Computed values

intermetallic Pd8Au3 (#12); r2SCAN; calculated band gap: 0.0 eV
Sr2TiRuO6 (P4/mmm); r2SCAN; interband ε2 (0.5 eV): 0.52; interband ε2 (0.75 eV): 0.14; interband ε2 (1 eV): 0.05; interband ε2 (1.25 eV): 0.04; interband ε2 (1.5 eV): 0.05; interband ε2 (2 eV): 1.2
MnSb3(PO4)6 (#1); r²SCAN+U; elastic constant (C45): -5.8 GPa; elastic constant (C46): -6.3 GPa; elastic constant (C56): -6.1 GPa
intermetallic Mg2Pt3Al (#164); r2SCAN; states at Fermi level with spin-orbit coupling: 0.38 per eV per atom; cohesive energy with spin-orbit coupling: 4.66 eV/atom
La8Ge5As (#82); r2SCAN; elastic constant (C16): -0.7 GPa
C10H10N2O2S (#9); r²SCAN+rVV10; field gradient Vzz (S): -25.4 ×10²¹ V/m²; field gradient's asymmetry (S): 0.73; quadrupole coupling size (S): 42.6 MHz; highest NQR line (S): 23.1 MHz
C28H26N4O6 (#2); r²SCAN with spin–orbit coupling; valence spin splitting: 0.00 meV; valence spin splitting coefficient α: 0.00 eV Å; conduction spin splitting: 0.00 meV; conduction spin splitting coefficient α: 0.00 eV Å
La2Rh2O7 (lanthanum rhodium oxide) (#227); r2SCAN; unscreened plasma energy of free electrons: 1.46 eV; lowest plasmon: 1.09 eV; width of clear window above plasmon: 0.00 eV; sunlight absorbed by an opaque piece: 74 %; daylight through a 10 nm film: 68 %; mean interband ε2 from 800 to 2500 nm: 5.0